the gas-phase dissociation AlF2(NH2)⁺ → AlF2 + NH2⁺ / ωB97M-V//ωB97X-D3(BJ) (remark: not checked against measurements) / fragmentation energy at 0 K: 5.57 eV